1. triclinic C24H24FeN6O2Se2 (P-1, No. 2): r2SCAN+rVV10 electrons per atom (filled shells, N 2p) 3.4, band centre from the valence band top (filled shells, N 2p) -5.83 eV, electrons per atom (filled shells, H 1s) 0.6, band centre from the valence band top (filled shells, H 1s) -7.49 eV, electrons per atom (filled shells, Fe 3d) 6.2, band centre from the valence band top (filled shells, Fe 3d) -3.12 eV
2. monoclinic Al2CdSe2S2 (C2, No. 5): r2SCAN electrons per atom (filled shells, Cd 4d) 10, band centre from the valence band top (filled shells, Cd 4d) -7.55 eV, electrons per atom (filled shells, Al 3p) 1.6, electrons per atom (filled shells, Se 4p) 4.7, band centre from the valence band top (filled shells, Se 4p) -1.71 eV, electrons per atom (filled shells, S 3p) 4.9